[r²SCAN] SnIn2ZnO6 (space group R3, #146), (01-12) facet: surface formation energy = 1.4 J m⁻²
[r2SCAN+rVV10] ordered InSb0.25P0.75 (space group P-43m, #215), (100) facet: surface formation energy = 0.8 J m⁻²
[r2SCAN+rVV10] Cs2NaBiCl6 (space group Fm-3m), (210) surface: surface formation energy = 0.3 J m⁻²
[r2SCAN+rVV10] Sr2Si5N8 (space group Pmn21), (101) surface (remark: may be polar): surface formation energy = 2.2 J m⁻²
[r²SCAN] Nb3B4 (space group Immm, #71), (112) facet: surface formation energy = 2.8 J m⁻²
[r²SCAN] V3Nb2Si4 (space group P21/c, #14), (110) facet: surface formation energy = 2.2 J m⁻²
[r²SCAN] Nb4TiSr3O15 (space group Pc, #7), (11-1) facet: surface formation energy = 1.1 J m⁻²
[r2SCAN+rVV10] AgYSb (space group F-43m, #216), (331) facet: surface formation energy = 0.7 J m⁻²